RPBE//rev-vdW-DF2 predicts that the reaction CHCHCCHC* → CHCCHC* + CH* on Ir(100) (remark: not checked against measurements) has a reaction energy with each species adsorbed separately of -0.42 eV.
r2SCAN+rVV10//rev-vdW-DF2 predicts that the reaction Co(cyclo[C(CHCH3)CHCHCHCH])(EtCp)* → Co(EtCp)* + cyclo[C(CHCH3)CHCHCHCH]* on Si-terminated CoSi2(111) precovered with 16.1 Si per nm² (1.49 nm² surface supercell) (remark: this method puts whole depositions too far uphill) has a reaction energy with each species adsorbed separately of -1.50 eV.
rev-vdW-DF2 gives the reaction SiFN(CH3)2* → SiN(CH3)2* + F* on Si-terminated HfSi(210) (axes b < c < a) (remark: not checked against measurements) a reaction energy with each species adsorbed separately of -0.14 eV.
optB88-vdW//rev-vdW-DF2 gives the reaction RhCp(CO)2* + O* → Rh(cyclo[CCHCHCHCH])(CO)2* + OH* on Rh(100) (remark: this method puts whole depositions too far uphill; an adsorbate's ring lies on the surface, and has nearly left its metal) a reaction energy with each species adsorbed separately of -0.65 eV.
ωB97M-V//r2SCAN+rVV10 gives the reaction SiH3* → SiH2* + H* (decomposition of an adsorbed fragment; the group's H moves to a surface Ga atom that is three or more bonds from its site, and its Si atom bonds to a surface N atom that is two bonds from its site) at two bonded surface atoms (Ga-H and N-SiH3) on otherwise clean GaN(10-10) surface (surface cell area 1.32 nm²) (remark: not checked against measurements) a Δ<sub>r</sub>E of 0.57 eV and a reaction energy to the product at the most stable site found of -0.49 eV.
optB88-vdW//rev-vdW-DF2 predicts that HCHO* → HCO* + H* on Mo(110) precovered with 1.8 CH<sub>2</sub>CHCHCH<sub>2</sub>/nm² (1.12 nm² surface supercell) (remark: not checked against measurements; the layer has a lower arrangement that the search missed) has a reaction energy with each species adsorbed separately of -0.50 eV.
optB88-vdW//rev-vdW-DF2 gives the reaction iPr-amd* → CH3CH(CH3)NC(CH3)NC(CH3)CH3* + H* on Al/Cu-terminated θ-CuAl2(101) (iPr-amd: N,N'-diisopropylacetamidinate) (remark: not checked against measurements) a reaction energy with each species adsorbed separately of 0.29 eV.
RPBE//rev-vdW-DF2 gives the reaction Hf(NH2)CpCl2* → HfCpCl2* + NH2* on Hf/N-terminated HfN(100) (remark: this method puts whole depositions too far uphill) a reaction energy with each species adsorbed separately of 0.51 eV.
r2SCAN+rVV10//rev-vdW-DF2 gives the elementary step SiH<sub>2</sub>I<sub>2</sub>* → SiH<sub>2</sub>I* + I* on tetragonal MoSi<sub>2</sub>(112) (Si termination) with (CH<sub>3</sub>)<sub>3</sub>CN pre-adsorbed at 2.4 per nm² (1.65 nm² surface supercell) (remark: not checked against measurements) a reaction energy with each species adsorbed separately of -1.22 eV.
rev-vdW-DF2 gives AlHF* → AlH* + F* on the Al-terminated NiAl(100) surface (remark: this method puts whole depositions too far uphill) a reaction energy with each species adsorbed separately of -0.28 eV.
RPBE//r2SCAN+rVV10 predicts that the etch step (*Ge)GeF3 → *GeF + GeF2(g) (GeF2 leaving; once the site has reacted with 2 HF) on dimerized Ge(100)-(2×1) with one terminal Ge-H bond per dimer atom (1.28 nm² supercell) (remark: r2SCAN+rVV10 missed its lab check on desorption; may include the relief of strain in an etched pit) has a reaction energy for infinitely separated products of 0.17 eV.
optB88-vdW//rev-vdW-DF2 gives SiBr(CH<sub>3</sub>)<sub>3</sub>* dissociation into SiBr(CH<sub>3</sub>)<sub>2</sub>* and CH<sub>3</sub>* on W(110) (remark: not checked against measurements) a reaction energy with each species adsorbed separately of 1.02 eV.
rev-vdW-DF2 predicts that Al–Cl bond cleavage in Al(N(CH<sub>3</sub>)<sub>2</sub>)2Cl* to give Al(N(CH<sub>3</sub>)<sub>2</sub>)2* and Cl* on the Al-terminated (10-11) surface of Ni<sub>2</sub>Al<sub>3</sub> (remark: this method puts whole depositions too far uphill) has a reaction energy with each species adsorbed separately of 0.34 eV.
RPBE//rev-vdW-DF2 predicts that the reaction AlH(CH3)2* → Al(CH3)2* + H* on Al/Sc-terminated Al3Sc(111) precovered with 10.3 Sc per nm² (1.16 nm² cell) (remark: this method puts whole depositions too far uphill; the program warned about an electronic state; it may split as it lands) has a reaction energy with each species adsorbed separately of -0.52 eV.
rev-vdW-DF2//r2SCAN+rVV10 gives the etch step *Hf + *OH + HF(g) + NH3(g) → *Hf-F + H2O(g) + NH3(g) (HF turning OH into H2O, with NH3 as the proton's relay) on hydroxylated monoclinic HfO2(001), with 7.6 bridging OH per nm² (1.06 nm² cell) (remark: not checked against measurements; the product is barely a minimum) an energy of the adsorbed products relative to the separated reactants, before desorption of -1.49 eV.
RPBE//rev-vdW-DF2 predicts that the surface step TiF4* + SiI3* → TiF3* + SiFI3* on the Si/Ti-terminated (0001) face of Ti5Si3 (remark: this method puts whole depositions too far uphill; the program warned about an electronic state) has a reaction energy with each species adsorbed separately of 1.49 eV.